Computed values

Task: estimate the transition-state theory on r²SCAN+rVV10 (no better than guessing on published processes) result for the initial uptake of tricarbonyl(trimethylenemethane)ruthenium after the inhibitor acetic acid (100 Pa; a layer with a one-molecule gap in each cell wherever it stays) on bare Co(0001) vs. a-SiO2 (4.1 OH/nm²) (precursor at 10 Pa) (remark: this method missed its lab check on sticking probabilities; first steps on ideal surfaces, not a film's selectivity; one patch of a glass that a learned potential made; the reference surface relaxed to a lower form; the slab has a lower form; this approach missed its lab check on selectivity).
Answer: log10 of the uptake rate ratio of Co(0001) to SiO2 at 150 °C 1.4